Simulation summary

Within OFR2, Hf₄Cr (space group #87) (lattice parameters set to Ta₄Cr values) is found to have a N(E) within ~0.2 eV of EF of 1.060 states/eV per atom.

VFePt₂ (space group #123) was studied in PET-OMat-S (machine-learned potential), where its arithmetic mean of the Voigt and Reuss shear moduli equals 106.0 GPa, its E_Hill equals 250.6 GPa, its elastic stiffness c11 equals 212.9 GPa, its elastic stiffness c12 equals 88.97 GPa, its elastic stiffness c13 equals 78.88 GPa and its elastic stiffness c33 equals 265.9 GPa.

Within r2SCAN, CrAu₂Pd (space group #123) is found to have a mean atomic volume of 16 Å³ per atom.

Within PET-MAD-S 1.6 (machine-learned potential), AgCuCdSnSeS₃ (space group #1) ((010) biaxial strain, ε = -3%) (remark: without LO-TO splitting) is found to have an ω_max(Γ) of 316 cm⁻¹.

Within LDA, Sr₂AsCl (space group #166) ((0001) biaxial strain, ε = +1%) (remark: doubtful) is found to have an εs of 15.

Mg₂GeO₄ (space group #36) was studied in MACE-MPA-0+D3(BJ) (machine-learned potential), where its lowest Γ-point phonon frequency excluding acoustic modes (imaginary reported as negative) equals 65.92 cm⁻¹.

Pb₆SnS₇ (space group #166) was studied in PET-MAD-S 1.6 (machine-learned potential), where its ΔHf equals -0.7 eV atom⁻¹.

Zr2AuAg (space group Pmm2) was studied in PET-OMat-S (machine-learned potential) (remark: without LO-TO splitting), where its ω_max(Γ) equals 184 cm⁻¹.

MgCdHg2Te4 (space group Cm) was studied in MACE-MPA-0 (machine-learned potential), where its arithmetic mean of the Voigt and Reuss shear moduli equals 13.22 GPa, its E_Hill equals 35.19 GPa, its Poisson's ratio (Voigt–Reuss–Hill average) equals 0.331, its vL (polycrystal) equals 2.957 km s⁻¹, its transverse sound velocity vt of the polycrystalline aggregate equals 1.487 km s⁻¹ and its Debye temperature from elastic constants equals 149.8 K.

MgHgZnSe₃ (space group #156) was studied in PET-MAD-S 1.6 (machine-learned potential), where its lowest Γ-point phonon frequency excluding acoustic modes (imaginary reported as negative) equals 31.73 cm⁻¹.

Within r2SCAN+D3(BJ), VMoS4 (space group Amm2) (on the lattice of WMoS4) (remark: without LO-TO splitting) is found to have an ω_max(Γ) of 431 cm⁻¹.

Within HSE06, V₂Sn (space group #139) (at 9 GPa) is found to have a N(E) within ~0.2 eV of EF of 0.449 states/eV per atom and an avg. Fermi velocity vF of 4.464 10⁵ m/s.

V2Mn3Al (space group P4/mmm) was studied in PET-OMat-S (machine-learned potential), where its elastic stiffness c44 equals 85.29 GPa, its Poisson's ratio (Voigt–Reuss–Hill average) equals 0.227, its vL (polycrystal) equals 6.425 km s⁻¹, its transverse sound velocity vt of the polycrystalline aggregate equals 3.818 km s⁻¹ and its Debye temperature from elastic constants equals 546.7 K.

Within PET-MAD-S 1.6 (machine-learned potential), Ga2AlAs3 (space group P-3m1) is found to have an elastic stiffness c44 of 45.32 GPa, a Poisson's ratio (Voigt–Reuss–Hill average) of 0.317, a vL (polycrystal) of 4.758 km s⁻¹, a transverse sound velocity vt of the polycrystalline aggregate of 2.463 km s⁻¹ and a Debye temperature from elastic constants of 309.0 K.

AgC₂N₃ (space group #62) was studied in HSE06, where its theoretical band gap Eg equals 4.9 eV.

Within PBEsol+DMFT, HfTaV₂Ge₂ (space group #99) is found to have a largest screened d-shell local moment in the paramagnetic phase of 0.134 μ_B, an instantaneous d-shell moment (maximum over sites) of 1.820 μ_B and a quasiparticle mass renormalization of 1.134.